First-principles data

Crystal; Case; Functional; Remark; Result
V_O carrying 2 extra F atoms near the amorphous SiO2/orthorhombic HfO2(100) interface; in o-HfO2, 0.7 Å away from interface 1; r2SCAN; "one site in one model; a lower state of another sort isn't counted; includes a wider rearrangement of the stack; not checked against measurements"; "binding energy (positive if bound) relative to 2 free F atoms (charge +2 before and after) 6.59 eV; binding energy (positive if bound) relative to 2 free F atoms (Fermi level at the VBM of orthorhombic HfO2) 6.59 eV; binding energy (positive if bound) relative to 2 free F atoms (Fermi level at mid-gap of orthorhombic HfO2) 9.66 eV"
N vacancy with added 2 F near the interface of pseudomorphic Al0.25Ga0.75N on GaN(0001); 1.6 Å deep in GaN, interface 1, Ga-face (0001) GaN/Al0.25Ga0.75N; r2SCAN; "one site in one model; not checked against measurements"; "binding energy (positive if bound) relative to 2 free F atoms (charge +1 before and after) 8.70 eV; binding energy (positive if bound) relative to 2 free F atoms (Fermi level at the VBM of GaN) 8.70 eV; binding energy (positive if bound) relative to 2 free F atoms (Fermi level at mid-gap of GaN) 8.70 eV; binding energy (positive if bound) relative to 2 free F atoms (Fermi level at the CBM of GaN) 8.70 eV"
an O vacancy with added 2 F near the interface of nitrided SiO2 on the polar faces of 4H-SiC; 0.9 Å into the amorphous SiO2 from interface 1, the Si face, (0001), of 4H-SiC against nitrided SiO2; HSE06; "one site in one model; not checked against measurements"; "binding energy (positive if bound) relative to 2 free F atoms (charge 0 before and after) 10.74 eV; binding energy (positive if bound) relative to 2 free F atoms (Fermi level at the VBM of 4H-SiC) 10.25 eV; binding energy (positive if bound) relative to 2 free F atoms (Fermi level at mid-gap of 4H-SiC) 10.74 eV; binding energy (positive if bound) relative to 2 free F atoms (Fermi level at the CBM of 4H-SiC) 10.74 eV"
O vacancy with added 2 F near the interface of SiO2 on Si(001) (model 2); z = 1.4 Å into amorphous SiO2, with z = 0 at interface 1; r2SCAN; "one site in one model; not checked against measurements"; "binding energy (positive if bound) relative to 2 free F atoms (charge 0 before and after) 10.49 eV; binding energy (positive if bound) relative to 2 free F atoms (Fermi level at the VBM of Si) 10.49 eV; binding energy (positive if bound) relative to 2 free F atoms (Fermi level at mid-gap of Si) 10.49 eV; binding energy (positive if bound) relative to 2 free F atoms (Fermi level at the CBM of Si) 10.49 eV"
an O vacancy with added 2 F near the interface of SiO2 on Si0.5Ge0.5(001) strained to Si; 0.3 Å into the Si0.5Ge0.5 from interface 1; HISS; "one site in one model; not checked against measurements"; "binding energy (positive if bound) relative to 2 free F atoms (charge 0 before and after) 9.86 eV; binding energy (positive if bound) relative to 2 free F atoms (Fermi level at the VBM of Si0.5Ge0.5) 9.86 eV; binding energy (positive if bound) relative to 2 free F atoms (Fermi level at mid-gap of Si0.5Ge0.5) 9.86 eV; binding energy (positive if bound) relative to 2 free F atoms (Fermi level at the CBM of Si0.5Ge0.5) 9.86 eV"
O vacancy with added 2 F near the interface of amorphous Al2O3 on SnO(001); in the SnO, 2.7 Å away from interface 1; HSE06+D3(BJ); "one site in one model; its depth differs with its charge; not checked against measurements"; binding energy (positive if bound) relative to 2 free F atoms (charge 0 before and after) 10.26 eV
N-vacancy–2F complex near the interface of an Al2O3 overlayer on Al0.25Ga0.75N(0001); 1.5 Å deep in Al0.25Ga0.75N, interface 1, Ga-face (0001) Al0.25Ga0.75N/Al2O3; r2SCAN; "one site in one model; includes a wider rearrangement of the stack; not checked against measurements"; binding energy (positive if bound) relative to 2 free F atoms (charge 0 before and after) 9.61 eV